rev-vdW-DF2//r2SCAN+rVV10 run on dimer-reconstructed Si(100)-(2×1) surface with each dimer atom capped by one H, etch step H2O2(g) → H2O (near the surface, with no covalent bond to it) + O (on the site's own Si and its neighbour Si), with the surface's Si-Si (the named bond) parted (the first reaction of H2O2 near the Si-Si dimer bond of (*Si)2(*SiH)Si(OH)), 1.18 nm² surface cell (remark: not checked against measurements) finished: adsorption energy before reaction (negative if bound) = -0.37 eV, reaction energy (from the separated reactants to the product) = -5.44 eV
PBEsol ΔSCF on r2SCAN geometries run on Ti₃AlC(001)–amorphous HfO₂–Ti₃AlC(001) junction, O atom (bonded to 3 Hf at 2.06 to 2.07 Å; 2.4 Å from the defect's centre; 3.9 Å into the amorphous HfO2 from the electrode's outer plane) at an O vacancy (1.8 Å into the amorphous HfO2 from the electrode's outer plane) in a stack (remark: atoms' shifts narrowly missed their lab check; one small model of the interface; the stack's own moments are left out) finished: core-level O 1s binding-energy shift (relative to the same atom without the defect) = -0.06 eV, initial-state part of the O 1s shift (relative to the same atom without the defect) = 0.12 eV, final-state (screening) part of the O 1s shift (relative to the same atom without the defect) = -0.18 eV
rev-vdW-DF2 run on AlHF₂* dissociation to AlHF* + F* on the NiAl(110) surface exposing both Al and Ni finished: Al-F distance in the transition state (breaking bond) = 2.65 Å, magnitude of the transition state's imaginary frequency (rigid slab) = 62 cm-1, net Bader charge on the adsorbate in the transition state = -0.26 e, zero-point correction to the forward barrier = -0.04 eV
r2SCAN+rVV10 on r2SCAN geometries run on Al in Fm-3m, cleavage through a sheet of Mn on Al sites in the (111) plane, 3.63 Mn per nm² or 1 per 4 primitive cells of the plane, neutral cell, cut between atomic planes 2.30 Å apart (remark: not checked against measurements) finished: relaxed work of separation (both faces together) = 2.30 J/m²
transition-state theory on HSE06-D3(BJ)//r2SCAN+rVV10 run on a-Al₂O₃ (7.2 OH/nm²), W(CO)6 adsorbed on a full inhibitor layer of (dimethylamino)trimethylsilane (bound by SiMe3(NMe2) + H* → SiC3H9* + C2H7N; 2.7 per nm²), less one molecule per cell,, 1.11 nm² supercell (remark: not checked against measurements; one patch of a glass that a learned potential made; the slab has a lower form; with estimated vibrations) finished: Arrhenius activation energy of molecular desorption (250 °C) = 0.66 eV, log10 of the rate constant of molecular desorption in s⁻¹ (150 °C) = 8.6, log10 of the rate constant of molecular desorption in s⁻¹ (250 °C) = 10.2, log10 of the rate constant of molecular desorption in s⁻¹ (350 °C) = 11.2
optB88-vdW//rev-vdW-DF2 run on COOH* → CO₂* + H* on the Si-terminated NbSi₂(10-12) surface (remark: the same calculation in rev-vdW-DF2 missed its lab check) finished: activation barrier from the adsorbed reactant = 0.75 eV
r2SCAN meta-GGA run on monoclinic hafnium oxide, Re-for-Hf substitution (Re(Hf)), total magnetic moment 1 μB for q = -4 and 0 μB for q = -5 (remark: an unsure charge correction; such barriers missed their lab check, and real ones can be far lower) finished: classical capture barrier from the configuration-coordinate curves (electron capture at charge -4) = 0.05 eV, Marcus capture barrier (electron capture at charge -4) = 0.05 eV
r2SCAN+rVV10 run on pseudomorphic W film on Au(100), 2 ML film (remark: a stack has a lower form in a 2×2 cell) finished: work function = 4.72 eV, shortest distance from the first layer to substrate Au = 2.84 Å, Bader charge per atom of the first layer = 0.48 e, magnitude of the top layer's Hirshfeld spin moment per atom = 0.00 μB, top layer's d-band centre relative to the Fermi level = 0.01 eV